Calculated properties

r²SCAN+rVV10 with HSE06 band edges predicts that In(101) [I4/mmm] deposited on AgLaOS(001) [P4/nmm] (remark: this method failed a lab check: a barrier's change between two metals on one substrate) has a barrier height ΦBn of 1.38 eV and a barrier height ΦBp of 1.02 eV. r²SCAN+rVV10 with HSE06 band edges predicts that the AgCl(100) [Fm-3m]/La2TiO5(100) [Pnma] heterojunction has a valence band offset of AgCl with respect to La2TiO5 of 0.295 eV and a conduction band offset of AgCl with respect to La2TiO5 of -2.44 eV. HSE06 with spin–orbit coupling gives the junction between Ga0.25In0.75As and Al0.3125In0.6875P, (001) orientation, at the in-plane lattice constant of InP a conduction band offset of Al0.3125In0.6875P with respect to Ga0.25In0.75As of 0.845 eV, a valence band offset of Ga0.25In0.75As with respect to Al0.3125In0.6875P of 0.542 eV, a calculated energy gap of Ga0.25In0.75As of 0.448 eV and a calculated energy gap of Al0.3125In0.6875P of 1.83 eV. r²SCAN+rVV10 gives Pnma PtSi(100) on 4H SiC(0001)A (remark: this method failed a lab check: work of separation) an ideal work of separation of 4.41 J m-2.